Calculated properties

HSE06 run on Cd3STe2 (space group C2) finished: average volume per atom = 28.3 Å3/atom
GFN1-xTB (tight binding) run on tetragonal SnGe7 (space group I-42m) finished: softest optical mode frequency at q = 0 (negative if unstable) = 55.39 1/cm